First-principles data

## gaseous NbPhCl4, name: tetrachloro(phenyl)niobium
ωB97M-V//ωB97X-D3(BJ) results
Nb 4d character of the added electron's orbital in the geometry-optimised anion: 71 %
Cl 3p character of the added electron's orbital in the geometry-optimised anion: 18 %
C 2p character of the added electron's orbital in the geometry-optimised anion: 6 %
proportion of the added electron's orbital lying outside the occupied shells of the free atoms at the optimized anion geometry: 5 %
RMS radius of the excess-electron orbital in the relaxed anion: 1.7 angstrom